Within r²SCAN, YTi31C31H (P4mm) is found to have a formation enthalpy of -0.9 eV per atom.

Pb2Hf3C2 (R-3m) was studied in r²SCAN, where its formation enthalpy equals -0.7 eV per atom.

Within r²SCAN, the (001) facet of Ca4TeO7 (P2_1) is found to have a r2SCAN energy change on adsorption of H2 without dissociation of -0.11 eV.

Within r²SCAN, the (112) facet of orthorhombic Nb2BaO6 (C222_1) is found to have a surface energy σ of 1.0 J/m^2.

Within r²SCAN, the (100) surface of WC (Pm-3m) is found to have a work function of 3.7 eV. Experimentally, WC (P-6m2) has a work function of 4.3 eV.

Nb6As7 (P-6m2) was studied in r²SCAN, where its V/N equals 18 Å³/atom.

Within derived from HSE06, and from the study of self-trapping (r²SCAN, with the carrier's self-interaction removed), with any spin-orbit correction, Mg2In3S6 (P1) is found to have a calculated separation of the self-trapped hole level from the CBM (any SOC correction included in the gap) of 1.27 eV.

The (0001) facet of Au2Ag7 (P-31m) was studied in the study of adsorption in HSE06 (starting from r²SCAN's structures), where its energy of adsorption of OH from the Heyd–Scuseria–Ernzerhof (HSE06) functional equals 0.66 eV, its HSE06 adsorption energy of O equals 2.72 eV and its HSE06 adsorption energy difference E_ads(O) − E_ads(OH) equals 2.06 eV.

OsCu16Si7O24 (Pm) was studied in B3LYP, where its magnetic moment per atom equals 0.0 Bohr magnetons per atom.

MgCs3I5 (I4/mcm) was studied in r²SCAN+rVV10, where its G equals 7 GPa and its Young's modulus equals 17 GPa.

Within r²SCAN, against HSE06's band edges, a Ga_{Sn} center in SnBeZnSiN4 (Pc) is found to have an acceptor level position above Ev of 0.58 eV and an ionisation energy of the defect's deepest level with respect to the closer band edge of 0.58 eV.

An Ag_{Cd} center in Ga2CdSiP4 (Pmn2_1) was studied in r²SCAN+rVV10, against HSE06's band edges, where its ionisation energy of the Ag acceptor (EA − E_VBM) equals 0.11 eV and its ionisation energy of the defect's deepest level with respect to the closer band edge equals 0.11 eV.